DFT results

portlandite (calcium hydroxide) was studied in revPBE (remark: the highest polar mode's), where its TO phonon at Γ equals 3743 cm⁻¹.